Computed values

| Crystal | Space group | System | Theory | Remark | Strain energy Es [meV atom⁻¹] | Mean in-plane stress σ∥ (positive = tensile) [GPa] |
|---|---|---|---|---|---|---|
| BaSrTi2O6 (BST50) | #160 | biaxially strained by -3% in the (0001) plane | rigid-ion Morse (force field) | doubtful | 28.55 | -12.95 |